Calculated properties

[r2SCAN+rVV10//rev-vdW-DF2] the reaction CHC(O)CC(O)O* + O* → CC(O)CC(O)O* + OH* on Ir(100) (remark: not checked against measurements): reaction energy with each species adsorbed separately = 0.13 eV
[r2SCAN+rVV10//rev-vdW-DF2] the reaction MoNF5* + H* → MoNF4* + HF* on Mo/N-terminated β-Mo2N(001) (remark: the same calculation in rev-vdW-DF2 missed its lab check; may include the slab's own magnetism; the program warned about an electronic state; the path's real top is probably higher; only an estimate, as no saddle converged): Ea relative to separately adsorbed reactants = 1.44 eV
[r2SCAN with semicore states] amorphous indium-gallium oxide (2:1 In:Ga), Ga atom (bonded to 4 O at 1.81 to 1.89 Å), defect-free, melt-quenched sample 8 (remark: such values missed their lab check; a learned potential made the glass): ⁷¹Ga NMR quadrupolar coupling parameter C_Q = 23.9 MHz
[PBE0-D3(BJ)/SMD//B3LYP-D4] aqueous oxidation of the Si-Si bond of SiF3-SiH2BH3⁻ (a cluster model of boron-doped silicon) by HO2⁻, 3 more waters included explicitly, 1 mol dm⁻³ etchant, oxidation proceeds stepwise (remark: this method missed its lab check; continuum solvation is poor at so high a charge): G_rel of the reactant complex (RC) at 25 °C, with the infinitely separated reactants set to zero = 23.6 kJ mol⁻¹, ΔG(separated reactants → intermediate adduct) at 25 °C = -11.7 kJ mol⁻¹, Gibbs energy at 25 °C of the second activated complex (formation of Si–O, scission of Si–Si and O–O, transfer of hydrogen) taking the separated reactants as zero = 14.6 kJ mol⁻¹, product-complex free energy at 25 °C, referenced to the free reactants = -544.7 kJ mol⁻¹
[RPBE on r2SCAN geometries] V2AlC (space group P63/mmc, no. 194), Ga diffusion by exchange with a vacancy, Al-site substitutional–vacancy pair, vacancy also on the Al site (remark: not checked against measurements; activation energies built on it missed their lab check): Em in the (001) plane = 0.73 eV, highest saddle-point energy for solute jumps, relative to the most stable solute–vacancy pair = 0.58 eV
[B3LYP-D4/C-PCM with no outer waters] [WO3(C6H4NO2)(OH)]²⁻ dissolved in water, distorted octahedral, singlet, ligand bound by 1 carboxyl O and 1 ring N; ligand, in any protonation state: picolinate: W–O(carboxyl) bond length = 2.245 angstrom, tungsten–ring nitrogen bond length = 2.404 angstrom, shortest bond length from W to oxo = 1.775 angstrom, longest bond length from W to oxo = 1.795 angstrom, W–O distance to the hydroxido ligand = 2.069 angstrom
[DFT (r2SCAN)] regular Si-Si bond with added H and F near the interface of SiO2 on Si0.75Ge0.25(001) strained to Si, 1.6 Å from interface 1 on the Si0.75Ge0.25 side (remark: one site in one model; not checked against measurements): ΔEb (positive if bound) vs. free H and F atoms, charge +1 in both initial and final states = 7.62 eV
[DFT (r2SCAN)] amorphous In-Ga-Zn oxide (In:Ga:Zn = 2:1:1), O vacancy holding two H (charge +2) (remark: not checked against measurements; a learned potential made the glass; with the core hole its sign may differ; some sites include a lasting rearrangement of the glass): spread (1σ) of the initial-state O 1s BE shift among 8 sites, each the average over O within 4 Å of the defect not in hydroxyls, relative to the same atoms in the defect-free structure = 0.06 eV